OFR2 run on L12 AuPd3 finished: E_f = -0.05 eV atom⁻¹